With r2SCAN with semicore states, we obtain for an O atom (bonded to 1 In and 3 Zn at 2.00 to 2.14 Å) in amorphous InGaZnO4 of low density (5.53 g/cm³) (defect-free, quenched sample 1) (remark: such values missed their lab check; a learned potential made the glass) an electric quadrupole coupling constant C_Q of the O-17 nucleus of 3.11 MHz.